First-principles data

compound & symmetry & functional & electron density-of-states effective mass [mₑ] & effective density of states for electrons at T = 300 K [cm⁻³] & energy distance to the next-lowest conduction band with the same spin orientation [eV] & effective mass of holes [mₑ] & hole density-of-states effective mass [mₑ] & valence band effective density of states Nv at 300 K [cm⁻³] \\
\hline
AgCrSe2 & R3m, no. 160 & r²SCAN & 1.7 & 5.6e+19 & 0.81 & 0.99 & 1.4 & 4.3e+19 \\